Computed values

crystal	method	remark	work of separation [J/m2]	work of adhesion W_ad (at most 2γ_metal) [J/m2]	contact angle [deg]	experiment
Fe(110)/BeO(101̄0) (wurtzite structure) stack	r²SCAN+rVV10	this method failed a lab check: a work of adhesion's change between two substrates	1.21	1.21	125	Fe on BeO: work of adhesion 0.97 J/m² (liquid metal, in He, sessile drop contact angle)